PET-OMat-S (machine-learned potential) predicts that Au1 Ga2 La1 Zn1 (space group #119) has a stiffness matrix element C44 of 39.96 GPa, a Hill-averaged Poisson ratio of 0.311, a polycrystalline P-wave velocity of 3.750 km/s, a polycrystalline transverse sound velocity of 1.965 km/s and a θD from elastic constants of 238.4 K. PBEsol predicts that alpha-HgS has a stiffness matrix element C44 of 18.18 GPa, a Hill-averaged Poisson ratio of 0.242, a polycrystalline P-wave velocity of 2.236 km/s, a polycrystalline transverse sound velocity of 1.305 km/s and a θD from elastic constants of 150.8 K. Experimentally, it has a C44 of 21.4 GPa (cinnabar, single crystal), a longitudinal speed of sound of 2.4 km/s (cinnabar) and a transverse speed of sound of 1.27 km/s (cinnabar). Experimentally, HgS (phase not stated) has a Debye temperature of 152 K (calorimetric, extrapolated to 0 K). PET-MAD-S 1.6 (machine-learned potential) predicts that F6 Li2 Ti1 (space group #162) has a stiffness matrix element C44 of 49.83 GPa, a Hill-averaged Poisson ratio of 0.224, a polycrystalline P-wave velocity of 6.131 km/s, a polycrystalline transverse sound velocity of 3.656 km/s and a θD from elastic constants of 558.7 K. PBEsol predicts that Be1 Os1 Sn1 (space group #107) has a stiffness matrix element C44 of 127.1 GPa, a Hill-averaged Poisson ratio of 0.226, a polycrystalline P-wave velocity of 5.182 km/s, a polycrystalline transverse sound velocity of 3.084 km/s and a θD from elastic constants of 419.2 K. PET-MAD-S 1.6 (machine-learned potential) predicts that Ge1 Mg4 Rh2 Sn1 (space group #187) has a stiffness matrix element C44 of 40.39 GPa, a Hill-averaged Poisson ratio of 0.306, a polycrystalline P-wave velocity of 5.028 km/s, a polycrystalline transverse sound velocity of 2.658 km/s and a θD from elastic constants of 335.9 K. SevenNet-0 (machine-learned potential) predicts that CdSiF6 (space group R-3) has a stiffness matrix element C44 of 33.21 GPa, a Hill-averaged Poisson ratio of 0.176, a polycrystalline P-wave velocity of 3.723 km/s, a polycrystalline transverse sound velocity of 2.335 km/s and a θD from elastic constants of 320.6 K. SevenNet-l3i5 (machine-learned potential) predicts that Cr1 Ti4 (space group #87) has a stiffness matrix element C44 of 0.93 GPa, a Hill-averaged Poisson ratio of 0.467, a polycrystalline P-wave velocity of 4.822 km/s, a polycrystalline transverse sound velocity of 1.199 km/s and a θD from elastic constants of 162.0 K. PET-OMat-S (machine-learned potential) gives In1 N2 Y1 (space group #156) a stiffness matrix element C44 of 42.78 GPa, a Hill-averaged Poisson ratio of 0.343, a polycrystalline P-wave velocity of 5.300 km/s, a polycrystalline transverse sound velocity of 2.594 km/s and a θD from elastic constants of 336.3 K. PBEsol gives Au5AgGa (space group P4/mmm) a stiffness matrix element C44 of 34.35 GPa, a Hill-averaged Poisson ratio of 0.428, a polycrystalline P-wave velocity of 3.262 km/s, a polycrystalline transverse sound velocity of 1.153 km/s and a θD from elastic constants of 150.3 K. PBEsol predicts that TaNb2Ru (space group F-43m) has a stiffness matrix element C44 of 79.97 GPa, a Drude plasma energy ħω_p averaged over directions of 5.863 eV, an orientationally averaged ρλ figure of merit of 9.498 10⁻¹⁶ Ω m², a Hill-averaged Poisson ratio of 0.316, a polycrystalline P-wave velocity of 5.491 km/s and a polycrystalline transverse sound velocity of 2.850 km/s. PET-OMat-S (machine-learned potential) predicts that Cu2 Ga3 La1 (space group #191) has a stiffness matrix element C44 of 55.31 GPa, a Hill-averaged Poisson ratio of 0.250, a polycrystalline P-wave velocity of 4.468 km/s, a polycrystalline transverse sound velocity of 2.580 km/s and a θD from elastic constants of 327.3 K. EAM (force field) predicts that CoPt3Ni4 (space group P4/mmm) has a stiffness matrix element C44 of 90.34 GPa, a Hill-averaged Poisson ratio of 0.372, a polycrystalline P-wave velocity of 4.211 km/s, a polycrystalline transverse sound velocity of 1.903 km/s and a θD from elastic constants of 277.7 K. PET-MAD-S 1.6 (machine-learned potential) predicts that Ba1 F1 S2 Sc1 (space group #123) has a stiffness matrix element C44 of 40.70 GPa, a Hill-averaged Poisson ratio of 0.229, a polycrystalline P-wave velocity of 5.817 km/s, a polycrystalline transverse sound velocity of 3.447 km/s and a θD from elastic constants of 407.3 K. PET-OMat-S (machine-learned potential) gives Al3 Mo1 Sc4 (space group #139) a stiffness matrix element C44 of 74.38 GPa, a Hill-averaged Poisson ratio of 0.285, a polycrystalline P-wave velocity of 5.968 km/s, a polycrystalline transverse sound velocity of 3.272 km/s and a θD from elastic constants of 405.5 K. PET-MAD-S 1.6 (machine-learned potential) predicts that Au1 Si1 Sr1 (space group #119) has a stiffness matrix element C44 of 28.90 GPa, a Hill-averaged Poisson ratio of 0.294, a polycrystalline P-wave velocity of 3.778 km/s, a polycrystalline transverse sound velocity of 2.039 km/s and a θD from elastic constants of 233.1 K. PET-OMAD-S (machine-learned potential) predicts that chalcopyrite MgSnSb₂ has a stiffness matrix element C44 of 25.02 GPa, a Hill-averaged Poisson ratio of 0.304, a polycrystalline P-wave velocity of 3.823 km/s, a polycrystalline transverse sound velocity of 2.028 km/s and a θD from elastic constants of 207.6 K. MACE-MPA-0 (machine-learned potential) gives Zr4ZnC2Sb (space group P-6m2) a stiffness matrix element C44 of 58.59 GPa, a Hill-averaged Poisson ratio of 0.286, a polycrystalline P-wave velocity of 5.386 km/s, a polycrystalline transverse sound velocity of 2.946 km/s and a θD from elastic constants of 376.7 K. PET-OMAD-S (machine-learned potential) predicts that scheelite-type ZrSiO₄ has a stiffness matrix element C44 of 91.39 GPa, a Γ-point frequency of the computational cell's topmost phonon branch of 866.8 cm-1, a Hill-averaged Poisson ratio of 0.303, a polycrystalline P-wave velocity of 8.530 km/s, a polycrystalline transverse sound velocity of 4.536 km/s and a θD from elastic constants of 705.7 K. As measured, ZrSiO4 (zircon, I41/amd) has a Poisson's ratio of 0.25 (298 K), a transverse speed of sound of 4.828 km/s (single crystal, 298 K, Hill average from single-crystal elastic constants, ultrasonic pulse) and a Debye temperature of 725 K (from elastic constants set iii). As measured, ZrSiO4 (zircon, metamict) has a longitudinal speed of sound of 8.308 km/s (single crystal, 298 K, metamict (radiation-damaged), Hill average from single-crystal elastic constants, ultrasonic pulse). r²SCAN predicts that Hg4Zn2S3Se3 (space group P3m1) has a stiffness matrix element C44 of 14.85 GPa, a Hill-averaged Poisson ratio of 0.364, a polycrystalline P-wave velocity of 3.407 km/s, a polycrystalline transverse sound velocity of 1.575 km/s and a θD from elastic constants of 179.6 K. SevenNet-l3i5 (machine-learned potential) predicts that MnCuGa (space group P63/mmc) has a stiffness matrix element C44 of 33.49 GPa, a Hill-averaged Poisson ratio of 0.291, a polycrystalline P-wave velocity of 4.155 km/s, a polycrystalline transverse sound velocity of 2.256 km/s and a θD from elastic constants of 312.8 K. HSE03 predicts that Ga1 Pd1 Sn1 (space group #216) has a stiffness matrix element C44 of 27.06 GPa, a Hill-averaged Poisson ratio of 0.377, a polycrystalline P-wave velocity of 3.871 km/s, a polycrystalline transverse sound velocity of 1.719 km/s and a θD from elastic constants of 212.5 K. PET-MAD-S 1.6 (machine-learned potential) predicts that C3 Mo2 Nb1 W3 (space group #156) has a stiffness matrix element C44 of 109.3 GPa, a Hill-averaged Poisson ratio of 0.309, a polycrystalline P-wave velocity of 5.877 km/s, a polycrystalline transverse sound velocity of 3.089 km/s and a θD from elastic constants of 440.6 K. PET-OMAD-S (machine-learned potential) gives CuIn3As2Se2 (space group P-4m2) a stiffness matrix element C44 of 30.40 GPa, a Hill-averaged Poisson ratio of 0.322, a polycrystalline P-wave velocity of 3.885 km/s, a polycrystalline transverse sound velocity of 1.989 km/s and a θD from elastic constants of 223.5 K. MACE-MPA-0 (machine-learned potential) gives Al4 Co1 Cu1 (space group #166) a stiffness matrix element C44 of 36.64 GPa, a Hill-averaged Poisson ratio of 0.312, a polycrystalline P-wave velocity of 6.114 km/s, a polycrystalline transverse sound velocity of 3.196 km/s and a θD from elastic constants of 426.9 K. PBEsol gives Mn1 Pb4 (space group #229) a stiffness matrix element C44 of 12.53 GPa, a largest local magnetic moment (spin contribution) of 3.630 Bohr magnetons, a Hill-averaged Poisson ratio of 0.337, a polycrystalline P-wave velocity of 2.597 km/s, a polycrystalline transverse sound velocity of 1.289 km/s and a θD from elastic constants of 141.1 K. PBEsol predicts that Co1 In1 Ru1 Sc1 (space group #216) has a stiffness matrix element C44 of 77.19 GPa, a Hill-averaged Poisson ratio of 0.320, a polycrystalline P-wave velocity of 5.343 km/s, a polycrystalline transverse sound velocity of 2.750 km/s and a θD from elastic constants of 369.2 K. HSE06 predicts that Au1 Mg1 Ti1 Zn1 (space group #216) has a stiffness matrix element C44 of 73.00 GPa, a Hill-averaged Poisson ratio of 0.314, a polycrystalline P-wave velocity of 4.500 km/s, a polycrystalline transverse sound velocity of 2.341 km/s and a θD from elastic constants of 305.8 K. SevenNet-l3i5 (machine-learned potential) gives Cu1 Hf3 Ru2 (space group #123) a stiffness matrix element C44 of 36.40 GPa, a Hill-averaged Poisson ratio of 0.401, a polycrystalline P-wave velocity of 4.005 km/s, a polycrystalline transverse sound velocity of 1.627 km/s and a θD from elastic constants of 212.2 K. MACE-MPA-0 (machine-learned potential) gives Hf4AlC2As (space group P-6m2) a stiffness matrix element C44 of 108.5 GPa, a Hill-averaged Poisson ratio of 0.243, a polycrystalline P-wave velocity of 5.004 km/s, a polycrystalline transverse sound velocity of 2.914 km/s and a θD from elastic constants of 380.1 K. PET-MAD-S 1.6 (machine-learned potential) gives K2 Mg2 P1 Sb1 (space group #99) a stiffness matrix element C44 of 15.17 GPa, a Hill-averaged Poisson ratio of 0.208, a polycrystalline P-wave velocity of 4.460 km/s, a polycrystalline transverse sound velocity of 2.709 km/s and a θD from elastic constants of 292.7 K. PET-OMAD-S (machine-learned potential) predicts that Ag1 Ba1 In1 Zn1 (space group #160) has a stiffness matrix element C44 of 11.38 GPa, a Hill-averaged Poisson ratio of 0.310, a polycrystalline P-wave velocity of 3.095 km/s, a polycrystalline transverse sound velocity of 1.625 km/s and a θD from elastic constants of 179.7 K. PBEsol predicts that Ga1 Sc1 Ta1 (space group #129) has a stiffness matrix element C44 of 55.55 GPa, a Drude plasma energy ħω_p averaged over directions of 3.633 eV, an intraband plasma frequency ωp (E ∥ ab) of 4.354 eV, a Drude plasma energy ħω_p along the c axis of 1.299 eV, an orientationally averaged ρλ figure of merit of 18.66 10⁻¹⁶ Ω m² and an ab-plane ρ × λ of 13.38 10⁻¹⁶ Ω m².